Computed values

Calculations on tetragonal intermetallic CaRh2In in P4/mmm, tetragonal with r²SCAN yield a hyperbolic window width of 0.00 eV and a mean interband ε″ (800–2500 nm) of 24.
Calculations on monoclinic intermetallic Mg2AuGa in P21/m, monoclinic with r²SCAN yield a hyperbolic window width of 0.00 eV and a mean interband ε″ (800–2500 nm) of 35.
With r²SCAN, we obtain for orthorhombic intermetallic AgAuZn3 in Cmcm, orthorhombic a hyperbolic window width of 0.00 eV and a mean interband ε″ (800–2500 nm) of 58.
With r²SCAN, we obtain for tetragonal nickel tin antimonide Ni5SnSb in P4/mmm, tetragonal a hyperbolic window width of 0.00 eV and a mean interband ε″ (800–2500 nm) of 53.
Calculations on Mg2RhPd2Zn5 in P4/mbm with r²SCAN yield a hyperbolic window width of 0.00 eV and a mean interband ε″ (800–2500 nm) of 27.
With r²SCAN, we obtain for tetragonal intermetallic YMgGa6 in P4/mmm, tetragonal a hyperbolic window width of 0.00 eV and a mean interband ε″ (800–2500 nm) of 65.
Calculations on orthorhombic intermetallic LaNiIn4 in Pmma, orthorhombic with r²SCAN yield a hyperbolic window width of 0.00 eV and a mean interband ε″ (800–2500 nm) of 46.
Calculations on tetragonal magnesium nickel silicide MgNi4Si2 in I4/mcm, tetragonal with r²SCAN yield a hyperbolic window width of 0.00 eV and a mean interband ε″ (800–2500 nm) of 30.